Computed values

[DFT (LDA)] L12 CoPt₃, (001) biaxial strain, ε = +1.5%: density of states within about 0.2 eV of the Fermi level = 1.498 states/eV per atom, mean Fermi velocity = 2.949 10⁵ m/s, spin polarisation near the Fermi level = -42.67 %, largest spin moment on one atom = 2.014 μB [experiment: unstrained CoPt3 (Cu3Au type, Pm-3m): ordered moment 1.64 μB (for Co, atomically ordered)]
[DFT-r2SCAN] Rb₂HOCl (P2₁/m, no. 11): lattice constant a = 6.635 Å, lattice constant b = 4.448 Å, lattice constant c = 8.604 Å, density = 3.067 g/cm³, mean distance to the nearest neighbour = 2.114 Å, β of the conventional cell = 107.7 °